compound, symmetry, theory, remark, result
monoclinic Tl2HfBr6 (thallium hafnium bromide), "C2/m, #12", r2SCAN, -, hole eff. mass (directional harmonic avg.) 1.497 m_0
tetragonal InScB2P4, "I-42m, #121", HSE06, doubtful, hole eff. mass (directional harmonic avg.) 0.677 m_0
tetragonal ordered AlAs0.75Sb0.25, "P-4m2, #115", LDA, -, hole eff. mass (directional harmonic avg.) 0.206 m_0
tetragonal CdGa2SiAs4, "I-42m, #121", PBEsol, -, hole eff. mass (directional harmonic avg.) 0.068 m_0; Voigt–Reuss–Hill shear modulus 37.72 GPa; Young's modulus E in the Hill approximation 95.46 GPa; single-crystal elastic constant C11 104.0 GPa; single-crystal elastic constant C12 49.34 GPa